Simulation summary

DD-r2SCAN gives La on Al's site next to a vacancy of O in α-Al2O3 (R-3c) (in its lowest form at each charge) (remark: not checked against measurements) a minimum principal component of the elastic dipole tensor for q = 0 (positive = expansive) of 15.3 eV, an intermediate eigenvalue of the elastic dipole tensor in charge state 0 (positive for lattice expansion) of 29.6 eV and a largest eigenvalue of the defect force-dipole tensor at charge 0 (positive when the defect expands the lattice) of 30.1 eV. DD-r2SCAN predicts that the S–vacancy complex (SC–VC) in 4H-silicon carbide (P6_3mc, hexagonal) (lowest-energy configuration for each charge state) (remark: not checked against measurements) has a minimum principal component of the elastic dipole tensor for q = 0 (positive = expansive) of -7.2 eV, an intermediate eigenvalue of the elastic dipole tensor in charge state 0 (positive for lattice expansion) of 20.0 eV and a largest eigenvalue of the defect force-dipole tensor at charge 0 (positive when the defect expands the lattice) of 24.1 eV. DD-r2SCAN predicts that the Si–Si complex (SiHf–SiHf) in monoclinic hafnium oxide (lowest-energy configuration for each charge state) (remark: not checked against measurements) has a minimum principal component of the elastic dipole tensor for q = 0 (positive = expansive) of -15.9 eV, an intermediate eigenvalue of the elastic dipole tensor in charge state 0 (positive for lattice expansion) of -10.3 eV and a largest eigenvalue of the defect force-dipole tensor at charge 0 (positive when the defect expands the lattice) of 4.4 eV. DD-r2SCAN predicts that the Ga–Li complex (Ga_As–Li_i) in ZB gallium arsenide (lowest-energy configuration for each charge state) has a minimum principal component of the elastic dipole tensor for q = 0 (positive = expansive) of 1.0 eV, an intermediate eigenvalue of the elastic dipole tensor in charge state 0 (positive for lattice expansion) of 6.6 eV and a largest eigenvalue of the defect force-dipole tensor at charge 0 (positive when the defect expands the lattice) of 8.0 eV. DD-r2SCAN gives the Ca–Li complex (CaGa–LiGa) in beta-gallium oxide (lowest-energy configuration for each charge state) (remark: not checked against measurements) a lowest principal value of the elastic dipole tensor for q = -1, E_F = E_VBM (positive = expansive) of 1.1 eV, a median eigenvalue of P_ij for q = -1 and E_F = E_v (positive = lattice expansion) of 17.4 eV and a largest principal elastic dipole component, q = -1, Fermi level referenced to and set at the VBM (positive sign for lattice dilation) of 19.4 eV. DD-r2SCAN predicts that the F–Fe complex (FN–FeGa) in hexagonal gallium nitride (lowest-energy configuration for each charge state) (remark: not checked against measurements) has a lowest principal value of the elastic dipole tensor for q = +1, E_F = E_VBM (positive = expansive) of 6.9 eV, a median eigenvalue of P_ij for q = +1 and E_F = E_v (positive = lattice expansion) of 10.7 eV and a largest principal elastic dipole component, q = +1, Fermi level referenced to and set at the VBM (positive sign for lattice dilation) of 11.9 eV. PBEsol predicts that an interstitial Al atom (Al_i) in cubic yttrium oxide (Ia-3, cubic) (at the energy minimum of the migration path) (remark: a rival form or path lies close; not checked against measurements) has a lowest principal value of the elastic dipole tensor for q = +1, E_F = E_VBM (positive = expansive) of 4.4 eV, a median eigenvalue of P_ij for q = +1 and E_F = E_v (positive = lattice expansion) of 4.4 eV and a largest principal elastic dipole component, q = +1, Fermi level referenced to and set at the VBM (positive sign for lattice dilation) of 17.0 eV. DD-r2SCAN gives the C–P complex (CO–PSi) in low quartz (silica) (lowest-energy configuration for each charge state) (remark: the supercell may bias an open shell's anisotropy; not checked against measurements) a lowest principal value of the elastic dipole tensor for q = +1, E_F = E_VBM (positive = expansive) of -2.6 eV, a median eigenvalue of P_ij for q = +1 and E_F = E_v (positive = lattice expansion) of -1.4 eV and a largest principal elastic dipole component, q = +1, Fermi level referenced to and set at the VBM (positive sign for lattice dilation) of 3.9 eV.